DFT results

formula	case	method	remark	E$_{vac}$ − E$_{VBM}$ [eV]
Bi$_{2}$AlSbTe$_{6}$	atomically thin sheet	PW91	doubtful	4.93
GaTe	atomically thin sheet	DFT (PBEsol)	-	5.36